* RhAl (Pm-3m, #221), Mo substituting for Rh, chemical-potential range limited by precipitation of the pure elements or by vacancies forming spontaneously, without other compounds as competing phases: DFT-r2SCAN (remark: not checked against measurements) dissolution energy of Mo from bulk Mo (Rh-rich) 2.05 eV, dissolution energy of Mo from bulk Mo (Al-rich) 0.26 eV
* W (Pm-3n, #223), I bound to a monovacancy, most stable inequivalent W site, I coordinated by 14 W, vacancy formation included, μ_I from I2 gas: RPBE on rescaled r2SCAN geometries (remark: not checked against measurements) energy of solution ΔE_sol (ZPE not included) 5.19 eV, zero-point-corrected dissolution energy (zero-point term from r²SCAN) 5.21 eV
* Nb4N3 (I4/mmm), F trapped at a vacancy of Nb, the lowest of the inequivalent Nb sites, F next to 5 Nb and 12 N, including the vacancy's formation, F taken from F2 gas, removed Nb referred to the pure element: DFT-r2SCAN (remark: not checked against measurements) energy of solution ΔE_sol (ZPE not included) -1.59 eV, E_sol (with ZPE) -1.58 eV
* vitreous MgSiO3, one triplet O2 molecule, lowest-energy interstitial site of one cell, centre 2.6 Å from the nearest pristine host atom, shortest contact with the host O···Mg 2.31 Å: r2SCAN+rVV10 (remark: not checked against measurements; a learned potential made the glass; bonds of the glass change; the search can miss sites where the gas takes an electron or reacts) solution energy (relative to the free gas, negative if bound) -0.01 eV, zero-point energy correction to the solution energy 0.05 eV
* Ta2N (P-31m, #162), Ge substituting for Ta: DFT-r2SCAN (remark: not checked against measurements) solution energy of Ge relative to bulk Ge and bulk Ta 3.50 eV
* Nb2N (P-31m, #162), Hf substituting for Nb, chemical-potential range limited by precipitation of the pure elements or by vacancies forming spontaneously, without other compounds as competing phases: optB86b-vdW on r2SCAN geometries (remark: not checked against measurements) dissolution energy of Hf from bulk Hf (Nb-rich) -0.58 eV, dissolution energy of Hf from bulk Hf (N-rich) -2.16 eV
* interstitial Ti in amorphous Si2N2O, charge state +2, E_F at midgap, averaged over the lowest-energy site of each cell: DFT-r2SCAN (remark: not checked against measurements; a learned potential made the glass; the guest binds to a flaw of the glass in some cells) solution energy with respect to elemental bulk Ti 0.30 eV, solution energy referenced to the isolated Ti atom -4.35 eV
* Mo3Si (Pm-3n), P trapped at a vacancy of Mo, P next to 6 Mo and 3 Si, including the vacancy's formation, P taken from P2 gas, removed Mo referred to the pure element: DFT-r2SCAN (remark: not checked against measurements) energy of solution ΔE_sol (ZPE not included) 0.43 eV, E_sol (with ZPE) 0.45 eV
* Ni2Si (Pnma, #62), Ru substituting for Si, chemical-potential range limited by precipitation of the pure elements or by vacancies forming spontaneously, without other compounds as competing phases: PBEsol on r2SCAN geometries (remark: not checked against measurements) dissolution energy of Ru from bulk Ru (Ni-rich) 1.42 eV, dissolution energy of Ru from bulk Ru (Si-rich) 3.29 eV
* single Zr atom inserted into an amorphous SiN:H network with 20 at.% H, charge state +3, E_F at midgap, averaged over the lowest-energy site of each cell: PBEsol on r2SCAN geometries (remark: not checked against measurements; the glass is a bond-switching model) solution energy with respect to elemental bulk Zr 2.25 eV, solution energy referenced to the isolated Zr atom -4.54 eV
* NbSi2 (P6_222, #180), Al substituting for Si, chemical-potential range limited by precipitation of the pure elements or by vacancies forming spontaneously, without other compounds as competing phases: PBEsol on r2SCAN geometries (remark: not checked against measurements) dissolution energy of Al from bulk Al (Nb-rich) -0.57 eV, dissolution energy of Al from bulk Al (Si-rich) 0.42 eV
* TiSi (Pnma, #62), Mo substituting for Ti: RPBE on r2SCAN geometries (remark: not checked against measurements) solution energy of Mo relative to bulk Mo and bulk Ti 0.99 eV